Calculated properties

Compound; Symmetry; System; Theory; Remark; Result
pristine molybdenum (110) surface; -; one impact of a neutral 15 eV Ar atom, normally incident on a substrate at 0 K, aimed 0.1 Å off the outermost molybdenum atom, along a line 0.10 Å from top-layer molybdenum and 1.47 Å from molybdenum 2.1 Å beneath the top; r2SCAN molecular dynamics; "not checked against measurements; one trajectory, not a mean"; "KE of reflected Ar 4.43 eV; fraction of incident energy retained by the reflected Ar 29.6 %; θ_out of reflected Ar w.r.t. the surface normal 8 °; angle between the incident and final velocities of the scattered Ar 172 °"
an O vacancy holding one H in amorphous In-Ga oxide (In:Ga = 1:5); -; charge -1, with H bonded to Ga at 1.58 Å, In at 2.17 Å, and 2.44 Å from the nearest O; r2SCAN meta-GGA; "a learned potential made the glass; this method's wavenumbers just missed their lab check"; "highest harmonic vibrational frequency of H 1889 cm-1; net Bader charge of H -0.45 e"
In-Ga-Zn oxide (amorphous, 5:1:3 metal atomic ratio); -; "H atom (neighbours In at 1.83 Å (which has 5 O), Zn at 1.87 Å (4 O), In at 2.27 Å (5 O); nearest O at 2.34 and 2.41 Å) at interstitial H (charge -1; as H on metal; nearest metals In at 1.8 Å, Zn at 1.9 Å, In at 2.3 Å, Ga at 2.5 Å and Zn at 3.4 Å)"; LAK on r2SCAN geometries; "such values missed their lab check, which had only other elements; a learned potential made the glass; usually not the lowest form at this charge"; "²H quadrupole coupling constant C_Q 0.034 MHz; quadrupolar asymmetry parameter ηQ 0.58"
a-In-Zn-O (cation ratio In:Zn = 1:3); -; "O atom (bonded to 2 In and 2 Zn; to 2 In and 3 Zn without the defect; 2.79 Å from the defect) at an O vacancy holding one H (charge -1; as H on metal; the missing O was bonded to 2 In and 2 Zn; nearest metals Zn at 1.8 Å, In at 2.0 Å, In at 2.3 Å, Zn at 2.4 Å and Zn at 3.3 Å)"; HSE06 on r2SCAN geometries; "such values missed their lab check; a learned potential made the glass; it may ionize in a larger cell; metals trap two of the electrons, and in HSE06 such forms are almost never as stable as charge +1"; ¹⁷O quadrupole coupling C_Q (eQV_zz/h) -2.19 MHz
c-indium(III) oxide; -; substitutional beryllium impurity at the indium site (BeIn), 24d site, 6-fold O coordination, mean distance 2.19 Å; DD-RSH-CAM; "the host's gap may be too wide; this method missed its lab check"; "transition level ε(+2/+3) measured from the VBM 1.54 eV; transition level ε(+2/+3) measured down from the CBM 2.14 eV; transition level ε(+1/+2) measured from the VBM 1.97 eV; transition level ε(+1/+2) measured down from the CBM 1.70 eV; transition level ε(−1/+1) measured from the VBM 2.37 eV; transition level ε(−1/+1) measured down from the CBM 1.30 eV"
unsupported (100) nanosheet comprising 6 cationic layers of c-ZrO2 (Fm-3m); -; uncovered surfaces, symmetry kept fixed; r2SCAN+rVV10; "not checked against measurements; keeps its phase only while its symmetry is held"; "mean bond length in cation plane 1 from each surface, averaged over both sides 2.062 Å; mean bond length in cation plane 2 from each surface, averaged over both sides 2.193 Å; mean bond length in cation plane 3 from each surface, averaged over both sides 2.195 Å"
As on the Si site at the coincidence interface between tetragonal MoSi2(110) and Ti-terminated TiN(111); -; energetically preferred site, 0.71 nm² of interface per solute atom, 4:9 surface cells matched at 0.1°, mismatch strain of 0.9% and 0.6% taken up by TiN; r2SCAN meta-GGA; an idealized interface, with no sites tried inside the TiN; "distance from the As solute to the nearest Ti atom 2.44 Å; distance from the As solute to the nearest Mo atom 2.51 Å; distance from the As solute to the nearest Si atom 2.57 Å; Bader charge on the As solute atom -0.76 e; V_Voronoi of the As solute 13.7 Å^3"
gas-phase dissociative electron attachment e⁻ + GaH3(PMe3) → GaH2(PMe3) + H⁻; -; -; PBE0-D3(BJ)//ωB97X-D3(BJ); not checked against measurements; 0 K thermochemical threshold energy 2.72 eV
a-HfO2 with 6.7 F/nm²; -; reaction F* + SiMe3(NMe2) → NMe2* + SiMe3F (SiMe3(NMe2) = (dimethylamino)trimethylsilane), slab cell with a surface area of 1.19 nm²; rev-vdW-DF2//r2SCAN+rVV10; "r2SCAN+rVV10 missed its lab check on barriers; one patch of a glass that a learned potential made; the slab has a lower form"; "ETS − EIS, with the adsorbed state as initial state (IS) 1.52 eV; apparent activation energy relative to the separated reactants 0.24 eV"
In-Ga-Zn oxide (amorphous, 5:1:6 metal atomic ratio); -; "O atom (of a hydroxyl; neighbours Zn at 2.06 Å (which has 4 O), Zn at 2.11 Å (4 O), In at 2.25 Å (6 O); H at 1.001 Å; 1.0 Å from the defect) at interstitial H (charge +1; as a hydroxyl; nearest metals Zn at 2.4 Å, Zn at 2.5 Å, In at 2.5 Å, Zn at 2.5 Å and Ga at 2.6 Å), spectrum broadened by 1 eV, photon energies calibrated using the experimental ZnO peak"; LAK with a full core hole on r2SCAN geometries; "such values missed their lab check; a learned potential made the glass"; "E_onset (O K-edge, σ = 0.25 Mb) 533.49 eV; centre of gravity of the oxygen K-edge X-ray absorption spectrum over 528–548 eV 539.39 eV; energy position of peak 1 of 2 in the O K-edge X-ray absorption near-edge structure 535.3 eV; position of the 2nd of 2 oxygen K-edge absorption peaks 539.1 eV"
low-density a-InGaZnO4 (ρ = 5.53 g/cm³); -; "O atom (bonded to 2 In and 2 Zn; 2.81 Å from the defect) at an O vacancy (charge 0; the missing O was bonded to 2 In, 1 Ga and 1 Zn; nearest metals Ga at 1.4 Å, Zn at 1.6 Å, In at 2.5 Å, In at 2.9 Å and Ga at 3.1 Å)"; r2SCAN meta-GGA; "not checked against measurements; a learned potential made the glass; with the core hole its sign may differ"; "initial-state O 1s core-level binding energy shift relative to the O average in the defect-free film 0.03 eV; initial-state O 1s core-level shift (CLS) from the same atom's binding energy in the pristine structure 0.01 eV"
Ir (iridium); Fm-3m; exchange of a solute Cu atom with a neighboring Ir vacancy, d = 2.72 Å, Δ(x, y, z) = (0, 0.5, 0.5) in fractional coordinates; PBEsol + a wind-force scattering model; "the same calculation in r2SCAN missed its lab check; the calculated sign isn't robust; its sign is often wrong in transition metals"; electron-wind parameter K = ρZ_wind for I ∥ jump vector, counted negative when the wind drives the atom along the electron flow 4 μΩ·cm